When trigonal ordered Ta₀.₅Nb₀.₅N (No. 156) is calculated with PBEsol, the density of states N(E) averaged over approximately EF ± 0.2 eV is 0.247 states/eV per atom and the Fermi velocity averaged over the Fermi surface is 3.303 10⁵ m/s.